First-principles data

formula; symmetry; case; method; remark; result
orthorhombic ZrRhAs; Pnma, No. 62; copper dopant on a rhodium site (CuRh), with 12.5% copper; LDA; -; DOS within ~0.4 eV of EF 0.410 states/eV per atom
rhombohedral Zr4CuC2N; R-3m, No. 166; -; MACE-MPA-0 (machine-learned potential); -; "modulus of rigidity (Hill average) 91.89 GPa; modulus of elasticity (Hill average) 231.1 GPa; elastic modulus C11 331.9 GPa; elastic modulus C12 104.6 GPa; elastic modulus C13 85.31 GPa; elastic modulus C33 236.5 GPa"
tetragonal HfPt6Cu; P4/mmm, No. 123; -; r2SCAN; -; "lattice parameter a 3.950 angstrom; lattice constant c 7.823 angstrom"
rhombohedral CuCoS2; R-3m, No. 166; -; MACE-MPA-0 (machine-learned potential); -; "elastic modulus C44 22.50 GPa; Poisson's ratio (Voigt–Reuss–Hill average) 0.316"
SrCaBi6; P4/mmm; neutral Ca vacancy, 32-atom cell, from the pure elements; HSE06; doubtful: it includes the strain energy of another functional's geometry; ΔEf 2.04 eV
rhombohedral RhPt4; R-3m, No. 166; iridium dopant on a platinum site (IrPt) (next to 12 Pt), substituted fraction x = 1/28; HSE06; -; DOS within ~0.4 eV of EF 1.160 states/eV per atom
hexagonal BaPdP(11-20) surface; P-6m2, No. 187; 6.2-Å-thick slab; r2SCAN; -; "average nearest-neighbor distance ⟨dNN⟩ 2.647 angstrom; geometric slab thickness excluding atomic radii 4.470 angstrom; shortest interatomic distance 2.317 angstrom"
MnFe3PdNi; Pm; Co substituting for Pd, 1 in 6; HSE06; doubtful: a reported test of magnetic order or of stability may not show what is said of it; "total spin moment per cell 88.82 μB; largest local spin magnetic moment μ_spin 3.946 μB"
rhombohedral CaPd4Ga2Al; R-3m, No. 166; neutral palladium vacancy (VPd) (14-fold site), relative to the pure elements, supercell of 32 atoms; r2SCAN; -; ΔEf 1.68 eV
RhTeBr; -; oxygen dopant on a bromine site (OBr) in a sheet, substituted fraction x = 1/12; r2SCAN+D3(BJ); -; "calculated width of the largest electronic gap close to EF 0.730 eV; calculated occupied-unoccupied gap 0.730 eV"
Zr3Te2Se; R32; -; HSE06; -; calculated band gap 0.00 eV
CdZn3Se3Te; P3m1; -; r2SCAN; -; mean atomic volume 25.6 Å³/atom